Calculated properties

hybrid DFT (HSE06) predicts that a Hg atom occupying an Al lattice site in sapphire (alumina) (charge +2, spin 1/2, about C1 symmetry, nucleus: Al with 6 O at 1.84 to 1.99 Å, 1.87 Å from the atom with the most spin) (remark: the isotropic part lacks core polarization) has a ²⁷Al principal hyperfine constant A_ii (smallest in magnitude) of -8.20 MHz, a ²⁷Al principal hyperfine constant A_ii (middle in magnitude) of -11.0 MHz and an aluminum-27 A-tensor principal value with the largest magnitude of -11.3 MHz.